Hf3ZrSe6S2, sheet / PBE0@PBE / ionization energy 6.56 eV
Zr2TaNb5N5 (Pmm2) / DFT-r2SCAN / density of states within about 0.4 eV of the Fermi level 0.551 states/eV per atom
monoclinic W4MoS10 (Cm, No. 8), neutral interstitial H, 30-atom cell, chemical potentials of the pure elements / PET-OMat-S (machine-learned potential) (remark: doubtful: it includes the strain energy of another functional's geometry) / defect formation energy 0.94 eV
hexagonal Mg4AsCl5 (P-62m, No. 189) / DFT (LDA) / mean electron mass 0.29 m_e